{"formula": "MgCu4Zn8", "sg": "I4/m", "xc": "r²SCAN", "copper 3d occupation number per atom": 9.8, "centroid of the occupied Cu 3d PDOS (EF = 0) [eV]": -3.57, "zinc 3d occupation number per atom": 10, "centroid of the occupied Zn 3d PDOS (EF = 0) [eV]": -7.92}
{"formula": "PbSn3Te4", "sg": "Cmmm", "xc": "r2SCAN+rVV10", "lead 6s occupation number per atom": 1.9, "band center ε_6s − E_VBM of occupied Pb states [eV]": -8.46, "lead 6p occupation number per atom": 1.9, "tin 5s occupation number per atom": 1.9, "band center ε_5s − E_VBM of occupied Sn states [eV]": -6.67, "tin 5p occupation number per atom": 1.9}
{"formula": "Ti5Ir4Cu", "sg": "P4/mmm", "xc": "r²SCAN", "titanium 3d occupation number per atom": 2.9, "centroid of the occupied Ti 3d PDOS (EF = 0) [eV]": -2.91, "iridium 5d occupation number per atom": 8.0, "centroid of the occupied Ir 5d PDOS (EF = 0) [eV]": -3.97, "copper 3d occupation number per atom": 9.6, "centroid of the occupied Cu 3d PDOS (EF = 0) [eV]": -3.36}
{"formula": "Rh5Si2B", "sg": "Pbam", "xc": "r²SCAN", "rhodium 4d occupation number per atom": 8.3, "centroid of the occupied Rh 4d PDOS (EF = 0) [eV]": -3.12, "silicon 3p occupation number per atom": 2.5, "centroid of the occupied Si 3p PDOS (EF = 0) [eV]": -5.00, "boron 2p occupation number per atom": 2.3, "centroid of the occupied B 2p PDOS (EF = 0) [eV]": -4.54}
{"formula": "ordered Cs2Te0.8S0.2", "sg": "I4/m", "xc": "r2SCAN+rVV10", "sulfur 3p occupation number per atom": 5.4, "band center ε_3p − E_VBM of occupied S states [eV]": -0.30}
{"formula": "Fe6Co2N", "sg": "I4/mmm", "xc": "r²SCAN", "iron 3d occupation number per atom": 6.6, "centroid of the occupied Fe 3d PDOS (EF = 0) [eV]": -3.11, "cobalt 3d occupation number per atom": 7.7, "centroid of the occupied Co 3d PDOS (EF = 0) [eV]": -2.83, "nitrogen 2p occupation number per atom": 4.4, "centroid of the occupied N 2p PDOS (EF = 0) [eV]": -6.72}
{"formula": "ordered YAs0.25P0.75", "sg": "Cmmm", "xc": "r²SCAN", "yttrium 4d occupation number per atom": 1.9, "arsenic 4s occupation number per atom": 1.5, "centroid of the occupied As 4s PDOS (EF = 0) [eV]": -10.28, "arsenic 4p occupation number per atom": 4.0, "centroid of the occupied As 4p PDOS (EF = 0) [eV]": -2.13, "phosphorus 3p occupation number per atom": 4.0}
{"formula": "AgGa3Al4", "sg": "Imm2", "xc": "r²SCAN", "aluminum 3p occupation number per atom": 2.0, "centroid of the occupied Al 3p PDOS (EF = 0) [eV]": -4.38}
{"formula": "Hf6CuSb2", "sg": "P-62m", "xc": "r²SCAN", "antimony 5p occupation number per atom": 3.6, "centroid of the occupied Sb 5p PDOS (EF = 0) [eV]": -3.95}
{"formula": "La6Ru2N", "sg": "P21/c", "xc": "r²SCAN", "nitrogen 2p occupation number per atom": 3.9, "centroid of the occupied N 2p PDOS (EF = 0) [eV]": -3.16}
{"formula": "Sr2Pd2Ag", "sg": "Immm", "xc": "r²SCAN", "palladium 4d occupation number per atom": 9.6, "centroid of the occupied Pd 4d PDOS (EF = 0) [eV]": -2.66, "silver 4d occupation number per atom": 9.9, "centroid of the occupied Ag 4d PDOS (EF = 0) [eV]": -4.91}
{"formula": "Ni5ZnB2", "sg": "Immm", "xc": "r²SCAN", "nickel 3d occupation number per atom": 8.8, "centroid of the occupied Ni 3d PDOS (EF = 0) [eV]": -2.35, "zinc 3d occupation number per atom": 10, "centroid of the occupied Zn 3d PDOS (EF = 0) [eV]": -7.38, "boron 2p occupation number per atom": 2.7, "centroid of the occupied B 2p PDOS (EF = 0) [eV]": -4.73}